Calculated properties

With HSE06 hybrid DFT, we obtain for LaSb$_{2}$(010) surface (P2$_{1}$/c, #14) (7.3 Å film) a calculated band gap of 0.0 eV. When bulk LaSb2 (Cmce) is measured, the band gap is 0 eV (a metal, no gap).

With DFT-LDA, we obtain for IrCuO4 (I41md) (remark: doubtful: it includes the strain energy of another functional's geometry) an energy of formation of -1.0 eV per atom.